Calculated properties

Q: What does HISS give for Al₂La₆O (space group Fm3̄m) (-0.75% [110] uniaxial strain) (remark: without LO-TO splitting)?
A: The highest Γ-point phonon frequency is 312 cm^-1.

Task: estimate the DFT-LDA result for ZrOSe (space group P4/nmm).
Answer: volume 14 Å3/atom